Computed values

formula, symmetry, system, functional, remark, work function [eV], measured
CrB2, R-3m, "(11-20) surface, 5.8 Å film", r2SCAN, doubtful, 5.15, "CrB2 (hexagonal, P6/mmm): work function 3.4 eV"